First-principles data

When the band of the antisymmetric deformation of CH3 bonded to C (mixed with the scissor of CH2 bonded to C and N; 5 modes per cell) at the reacting site after the step O-H* + SiMe3(NEt2) → O-SiMe2(NEt2)* + CH4 on amorphous SiO2 with 4.1 OH per nm² (1.5 nm² cell) is calculated with GGA-PBEsol (remark: not checked against measurements; one small patch, and a learned potential made the glass; the product may have lower forms; rough, from few k-points), the total in-plane IR intensity per cell (both components added) is 48 km/mol.